Simulation summary

NaPO$_{3}$ (sodium metaphosphate) in P2$_{1}$/c, #14
functional: r²SCAN
G: 23 GPa
Young's modulus: 59 GPa